MACE-MPA-0 (machine-learned potential) gives Ti2Fe (I4/mmm) (remark: without LO-TO splitting) a highest Γ-point phonon frequency of 317 cm-1.